First-principles data

## barium hexafluorostannate (BaSnF₆) in R3̄, #148
r²SCAN+rVV10 results
net magnetic moment μ: 0.00 μ_B/atom

## ZnSO$_4$ in F$\bar{4}$3m
DFT-r2SCAN results
net magnetic moment μ: 0.00 μ_B/atom

## Y$_4$AsS$_3$ in R$\bar{3}$m
DFT-r2SCAN results
net magnetic moment μ: 0.00 μ_B/atom

## CaPb$_3$Te$_4$ in R$\bar{3}$m
r²SCAN+rVV10 results
net magnetic moment μ: 0.00 μ_B/atom

## cubic antiperovskite Sr$_3$AsN
DFT-r2SCAN results
net magnetic moment μ: 0.00 μ_B/atom

## Mo4O11 in Pc
r²SCAN+U results
net magnetic moment μ: 0.03 μ_B/atom

## Sc7Mn6Ge8 in I4/mmm
DFT-r2SCAN results
net magnetic moment μ: 0.01 μ_B/atom

## chalcopyrite ZnSnAs2 in I-42d
DFT-r2SCAN results
net magnetic moment μ: 0.00 μ_B/atom

## Bi3InSe6 in R3m
r²SCAN+rVV10 results
net magnetic moment μ: 0.00 μ_B/atom

## RbAsO$_2$ in Pbcm
r²SCAN+rVV10 results
net magnetic moment μ: 0.00 μ_B/atom

## SrCaSi in Pnma
LAK results
net magnetic moment μ: 0.00 μ_B/atom

## Rb$_2$KSbF$_6$ in Fm$\bar{3}$m
DFT-r2SCAN results
net magnetic moment μ: 0.00 μ_B/atom

## Ba$_3$In$_2$O$_5$F$_2$ in I4/mmm
DFT-r2SCAN results
net magnetic moment μ: 0.00 μ_B/atom

## CeGa$_2$H$_2$ in P$\bar{3}$m1
DFT-r2SCAN results
remark: the magnetic order is undecided
net magnetic moment μ: 0.00 μ_B/atom

## SrAuAl$_6$ in P4/mmm
DFT-r2SCAN results
net magnetic moment μ: 0.00 μ_B/atom

## Ti$_3$PdO in I4/mcm
DFT-r2SCAN results
remark: the magnetic order is undecided
net magnetic moment μ: 0.26 μ_B/atom

## rock-salt LiCl in Fm-3m
DFT-r2SCAN results
net magnetic moment μ: 0.00 μ_B/atom

## hexagonal NiSb
OFR2 results
net magnetic moment μ: 0.00 μ_B/atom

## YSb$_3$Te$_6$ in P2$_1$/m
r²SCAN+rVV10 results
net magnetic moment μ: 0.00 μ_B/atom

## MnZn$_2$Ga in P4/mmm
DFT-r2SCAN results
remark: the magnetic order is undecided
net magnetic moment μ: 0.78 μ_B/atom

## ZnBeGe$_2$N$_4$ in I$\bar{4}$
DFT-r2SCAN results
net magnetic moment μ: 0.00 μ_B/atom

## olivine-type Na$_2$BeF$_4$
DFT-r2SCAN results
net magnetic moment μ: 0.00 μ_B/atom

## SmMnO$_3$ in Pnma
DFT-r2SCAN results
remark: 4f moments left out
net magnetic moment μ: 0.00 μ_B/atom

## CsSnS3 in P-1
r²SCAN+rVV10 results
net magnetic moment μ: 0.00 μ_B/atom

## HgGeS in P21/m
r²SCAN+rVV10 results
net magnetic moment μ: 0.00 μ_B/atom

## HfCuSi$_2$ in P4/nmm
DFT-r2SCAN results
net magnetic moment μ: 0.00 μ_B/atom

## TaNb$_2$O$_6$ in P4$_2$/mnm
DFT-r2SCAN results
net magnetic moment μ: 0.00 μ_B/atom

## alpha'-Sr$_2$SiO$_4$
DFT-r2SCAN results
net magnetic moment μ: 0.00 μ_B/atom

## Mn3Fe2Si3 in P63/mcm
DFT-r2SCAN results
net magnetic moment μ: 1.61 μ_B/atom

## Ti$_4$GeC$_2$ in Cmcm
DFT-r2SCAN results
net magnetic moment μ: 0.00 μ_B/atom

## MoGa2 in Cmcm
r²SCAN+rVV10 results
net magnetic moment μ: 0.00 μ_B/atom

## Cu3Au-type TaIr$_3$
DFT-r2SCAN results
net magnetic moment μ: 0.00 μ_B/atom